Calculated properties

Sn in place of one Si atom 0.3 Å below the Ni/Si-terminated NiSi(111) surface, axes b < a < c / r²SCAN+rVV10 on rescaled rev-vdW-DF2 geometries (remark: the same calculation in rev-vdW-DF2 missed its lab check on pure metals) / substitutional defect formation energy with chemical potentials from solid α-Sn and solid Si: -0.19 eV / E_seg (vs. equivalent site 4.9 Å deep, negative when this site is preferred): -1.49 eV
substitutional Pt atom in the top layer of Cu(110) / RPBE on rescaled rev-vdW-DF2 geometries (remark: the same calculation in rev-vdW-DF2 missed its lab check on pure metals) / substitutional formation energy E_form (Pt supplied by solid platinum, Cu removed to solid copper): -0.33 eV / E_seg (vs. equivalent site 3.7 Å deep, negative when this site is preferred): 0.30 eV